First-principles data

amorphous InGaZnO4, O atom (bonded to 1 In, 1 Ga and 2 Zn; 3.09 Å from the defect) at an O vacancy (charge 0; the missing O was bonded to 1 In, 1 Ga and 2 Zn; nearest metals Ga at 1.5 Å, Zn at 1.7 Å, In at 2.3 Å, Zn at 2.6 Å and Zn at 3.3 Å) | r²SCAN (remark: such values missed their lab check; a learned potential made the glass) | quadrupole coupling C_Q of ¹⁷O 2.35 MHz | field-gradient asymmetry η 0.23